| Compound | Space group | Theory | Average Bader volume per Pu atom [Å^3] | Average Bader volume per S atom [Å^3] | Average Bader volume per Br atom [Å^3] |
|---|---|---|---|---|---|
| PuSBr | Pmmn | r²SCAN+rVV10 | 21.2 | 30.7 | 37.8 |